Computed values

At the ωB97M-V/SMD//B3LYP-D4 with no outer waters level, VCl(H2O)5²⁺ (aq) (octahedral, triplet) shows a Wiberg bond index (WBI) between V and Cl of 0.71, a minimum V–water Wiberg bond order of 0.28 and a V–H₂O Wiberg bond order (highest value) of 0.42.